Calculated properties

Q: What does r2SCAN+rVV10 give for AgCuZnGeTe₄ (No. 82)?
A: The formation energy from the elements is -0.2 eV per atom.

Q: What does r2SCAN meta-GGA give for neodymium orthoarsenate (NdAsO₄) (No. 88)?
A: The formation energy from the elements is -2.6 eV per atom.

Q: What does r2SCAN meta-GGA give for face-centered cubic elemental rhodium (spin-restricted)?
A: The formation energy from the elements is 0.0 eV per atom.

Task: estimate the r2SCAN+rVV10 result for baddeleyite-type niobium(V) oxynitride.
Answer: formation energy from the elements -2.1 eV per atom

In the lab, Ca2MgSi2O7 (P-421m) shows a formation enthalpy of -926.2 kcal/mol (akermanite, 298 K).
Task: estimate the HSE06 hybrid DFT result for dicalcium magnesium disilicate (Ca₂MgSi₂O₇) (No. 113).
Answer: formation energy from the elements -3.1 eV per atom

Q: What does r2SCAN meta-GGA give for Ni₂₁Ga₂B₆ (No. 225)?
A: The formation energy from the elements is -0.3 eV per atom.

Q: What does r2SCAN meta-GGA give for Ca6Pt2N (C2/m)?
A: The formation energy from the elements is -0.8 eV per atom.

Task: estimate the r2SCAN meta-GGA result for beta-Ti₃Au (No. 223).
Answer: formation energy from the elements -0.4 eV per atom

Task: estimate the r2SCAN+rVV10 result for ordered ScSe₀.₂S₀.₈ (No. 166).
Answer: formation energy from the elements -2.1 eV per atom

Task: estimate the r2SCAN meta-GGA result for Zn7Sb2O12 (C2/c).
Answer: formation energy from the elements -1.6 eV per atom

Q: What does r2SCAN meta-GGA give for CaTmIn₆ (No. 123)?
A: The formation energy from the elements is -0.4 eV per atom.

Task: estimate the r2SCAN meta-GGA result for Sc₂ZrN₂ (No. 71).
Answer: formation energy from the elements -1.7 eV per atom

Q: What does r2SCAN meta-GGA give for BaAuSb (No. 194)?
A: The formation energy from the elements is -1.1 eV per atom.

Task: estimate the r2SCAN+rVV10 result for ScB₄ (No. 127).
Answer: formation energy from the elements -0.5 eV per atom

Q: What does r2SCAN meta-GGA give for MoSi2-type Zr₂Pd?
A: The formation energy from the elements is -0.5 eV per atom.

Task: estimate the r2SCAN+rVV10 result for Th₅As₄Se (No. 71).
Answer: formation energy from the elements -1.6 eV per atom

Experimentally, Fe2O3 (R-3c) has a formation enthalpy of -822.16 kJ/mol (298 K).
Q: What does r2SCAN+U give for Rh2O3(II)-type Fe2O3 (Pbcn)?
A: The formation energy from the elements is -1.6 eV per atom.

Task: estimate the r2SCAN meta-GGA result for Ca₆MoO₈ (No. 225).
Answer: formation energy from the elements -3.0 eV per atom

Task: estimate the r2SCAN meta-GGA result for Pt7Sn8RuS8 (P1).
Answer: formation energy from the elements -0.6 eV per atom

Q: What does r2SCAN meta-GGA give for Ce₂Ru₃Ir₃B₄ (No. 191)?
A: The formation energy from the elements is -0.7 eV per atom.

Q: What does r2SCAN meta-GGA give for Sc₄Si₂N (No. 139)?
A: The formation energy from the elements is -1.1 eV per atom.

Q: What does r2SCAN meta-GGA give for Mn₄C (No. 221)?
A: The formation energy from the elements is -0.1 eV per atom.

Q: What does r2SCAN meta-GGA give for TlSc₄S₃ (No. 194)?
A: The formation energy from the elements is -1.7 eV per atom.

Q: What does r2SCAN+U give for NiAsO₃ (No. 162)?
A: The formation energy from the elements is -1.3 eV per atom.